First-principles data

Within rev-vdW-DF2, NH₂NH adsorbed on the Ir(111) surface with 1.9 preadsorbed acetylacetonate ligands per nm² (1.61 nm² cell, acac: acetylacetonate) is found to have a d_min(N–Ir), adsorbate N to surface Ir of 2.11 Å, a N–H bond length in the adsorbate of 1.03 Å and a d_N–N of the adsorbed species of 1.45 Å.